Q: What does DFT-PBEsol give for the cadmium–vacancy pair moving on the zinc sublattice in cubic zinc(II) sulfide (path: the lowest for long-range travel, charge -2) (remark: a rival form or path lies close; not checked against measurements)?
A: The migration volume (positive if pressure raises the barrier) is -2.9 Å³, the slope of the migration barrier with tensile biaxial strain in the (001) plane (minimum over orientations) is -28 meV/%, the slope of the migration barrier with tensile biaxial strain in the (001) plane (maximum over orientations) is 90 meV/%, the slope of the migration barrier with tensile strain under uniaxial stress along [110] (minimum over orientations) is -16 meV/% and the slope of the migration barrier with tensile strain under uniaxial stress along [110] (maximum over orientations) is 66 meV/%.